DFT results

Pt4TiPd3Si2Ge2 [I4mm]; r²SCAN; mass per unit volume 11.96 g/cm^3; average nearest-neighbor distance ⟨d_NN⟩ 2.397 Å; cell parameter a 5.435 Å; lattice constant c 12.68 Å; average distance from Pd to the nearest atom 2.334 Å; average distance from Ti to the nearest atom 2.457 Å
In4Ga2ScAlO12 [P1]; r²SCAN; mass per unit volume 5.910 g/cm^3; average nearest-neighbor distance ⟨d_NN⟩ 1.939 Å; cell parameter a 6.362 Å; b lattice parameter 6.403 Å; lattice constant c 7.153 Å; average distance d_avg from Al to the 6 nearest atoms 1.945 Å
Ag7CuAu [Cm]; r²SCAN; mass per unit volume 11.21 g/cm^3; average nearest-neighbor distance ⟨d_NN⟩ 2.775 Å; cell parameter a 9.617 Å; b lattice parameter 2.923 Å; lattice constant c 11.69 Å; conventional unit cell angle β 113.7 °
CuHg2BSe2S2 [P1]; r²SCAN; mass per unit volume 6.957 g/cm^3; average nearest-neighbor distance ⟨d_NN⟩ 2.178 Å; average distance from S to the nearest atom 1.919 Å; average distance from Se to the nearest atom 2.106 Å
Hf3Ta3Ir10 [P2/m]; r²SCAN; mass per unit volume 19.53 g/cm^3; average nearest-neighbor distance ⟨d_NN⟩ 2.700 Å; cell parameter a 5.638 Å; b lattice parameter 4.045 Å; lattice constant c 11.19 Å; conventional unit cell angle β 90.06 °
BeCuS2 [P-4m2]; r²SCAN; mass per unit volume 3.599 g/cm^3; average nearest-neighbor distance ⟨d_NN⟩ 2.140 Å; average distance d_avg from Be to the 4 nearest atoms 2.103 Å; average distance d_avg from Cu to the 4 nearest atoms 2.252 Å
NiI3 [P321]; GGA-PBEsol; mass per unit volume 6.183 g/cm^3; average nearest-neighbor distance ⟨d_NN⟩ 2.614 Å; cell parameter a 6.668 Å; lattice constant c 9.195 Å; average distance d_avg from Ni to the 6 nearest atoms 2.632 Å
SrCa4Bi2O2 [Pmm2]; r²SCAN; mass per unit volume 5.103 g/cm^3; average nearest-neighbor distance ⟨d_NN⟩ 2.586 Å; cell parameter a 4.797 Å; b lattice parameter 4.925 Å; lattice constant c 9.613 Å; average distance d_avg from Sr to the 2 nearest atoms 2.494 Å
Sr3Au2Pb4 [C2/m]; GGA-PBEsol; mass per unit volume 9.257 g/cm^3; average nearest-neighbor distance ⟨d_NN⟩ 2.994 Å; cell parameter a 11.66 Å; b lattice parameter 4.998 Å; lattice constant c 9.536 Å; conventional unit cell angle β 106.4 °
Hf4SiGe3 [Pm-3m]; r²SCAN; mass per unit volume 10.18 g/cm^3; average nearest-neighbor distance ⟨d_NN⟩ 2.695 Å; cell parameter a 5.391 Å; average distance d_avg from Si to the 6 nearest atoms 2.695 Å; average distance d_avg from Ge to the 6 nearest atoms 2.695 Å
SiGeO4 [C2]; r²SCAN; mass per unit volume 3.317 g/cm^3; average nearest-neighbor distance ⟨d_NN⟩ 1.645 Å; cell parameter a 10.40 Å; b lattice parameter 11.04 Å; lattice constant c 4.868 Å; conventional unit cell angle β 117.8 °
Ba3Sr5Bi8O20 [Pm]; r²SCAN; mass per unit volume 6.496 g/cm^3; average nearest-neighbor distance ⟨d_NN⟩ 2.182 Å; cell parameter a 7.861 Å; b lattice parameter 6.276 Å; lattice constant c 14.72 Å; conventional unit cell angle β 90.00 °
CsTiTeSe [Cc]; HSE; mass per unit volume 3.992 g/cm^3; average nearest-neighbor distance ⟨d_NN⟩ 2.848 Å; cell parameter a 8.239 Å; b lattice parameter 13.55 Å; lattice constant c 6.250 Å; conventional unit cell angle β 112.5 °
NbV3O10 [Pm]; HSE06+D3; mass per unit volume 4.016 g/cm^3; average nearest-neighbor distance ⟨d_NN⟩ 1.725 Å; cell parameter a 6.424 Å; b lattice parameter 3.602 Å; lattice constant c 7.251 Å; conventional unit cell angle β 90.90 °
LaY2AlO6 [R3]; GGA-PBEsol; mass per unit volume 5.797 g/cm^3; average nearest-neighbor distance ⟨d_NN⟩ 2.032 Å; cell parameter a 5.686 Å; lattice constant c 13.49 Å; average distance d_avg from Y to the 6 nearest atoms 2.268 Å
BaPbTa15O32 [R3]; r²SCAN; mass per unit volume 9.493 g/cm^3; average nearest-neighbor distance ⟨d_NN⟩ 1.996 Å; cell parameter a 7.799 Å; lattice constant c 35.57 Å; average distance d_avg from Ba to the 12 nearest atoms 3.031 Å; average distance d_avg from Pb to the 12 nearest atoms 3.069 Å
Ti2SiF2 [P-3m1]; r2SCAN+D3(BJ); mass per unit volume 4.288 g/cm^3; average nearest-neighbor distance ⟨d_NN⟩ 2.197 Å; average distance d_avg from Si to the 6 nearest atoms 2.672 Å
Ni2ZnSn3Pb [Cm]; r²SCAN; mass per unit volume 8.809 g/cm^3; average nearest-neighbor distance ⟨d_NN⟩ 2.603 Å; cell parameter a 17.56 Å; b lattice parameter 4.316 Å; lattice constant c 7.500 Å; conventional unit cell angle β 98.21 °
ZrPd3Hg4 [I4/mmm]; r²SCAN; mass per unit volume 13.31 g/cm^3; average nearest-neighbor distance ⟨d_NN⟩ 2.972 Å; cell parameter a 5.944 Å; lattice constant c 8.567 Å; average distance d_avg from Zr to the 12 nearest atoms 2.991 Å; average distance d_avg from Pd to the 12 nearest atoms 2.991 Å
NiPd3Cu8Si4 [Immm]; r²SCAN; mass per unit volume 8.480 g/cm^3; average nearest-neighbor distance ⟨d_NN⟩ 2.453 Å; cell parameter a 5.010 Å; b lattice parameter 7.776 Å; lattice constant c 10.04 Å; average distance d_avg from Ni to the 12 nearest atoms 2.528 Å
Ti2W10Al3Cu [Fmm2]; r²SCAN; mass per unit volume 14.12 g/cm^3; average nearest-neighbor distance ⟨d_NN⟩ 2.545 Å; cell parameter a 9.977 Å; b lattice parameter 9.987 Å; lattice constant c 9.816 Å; average distance d_avg from Al to the 12 nearest atoms 2.780 Å
ScBi3Se4TeS [Cm]; r2SCAN+rVV10; mass per unit volume 6.683 g/cm^3; average nearest-neighbor distance ⟨d_NN⟩ 2.779 Å; cell parameter a 19.64 Å; b lattice parameter 4.096 Å; lattice constant c 7.139 Å; conventional unit cell angle β 96.87 °
Nb4Cu8AlGa3 [I4/mmm]; r²SCAN; mass per unit volume 8.345 g/cm^3; average nearest-neighbor distance ⟨d_NN⟩ 2.593 Å; cell parameter a 5.653 Å; lattice constant c 13.90 Å; average distance d_avg from Al to the 12 nearest atoms 2.633 Å; average distance d_avg from Ga to the 12 nearest atoms 2.633 Å
Zn8Se4Te3S [R3m]; HSE; mass per unit volume 5.237 g/cm^3; average nearest-neighbor distance ⟨d_NN⟩ 2.475 Å; cell parameter a 8.253 Å; lattice constant c 20.22 Å; average distance d_avg from Te to the 4 nearest atoms 2.608 Å; average distance d_avg from S to the 4 nearest atoms 2.414 Å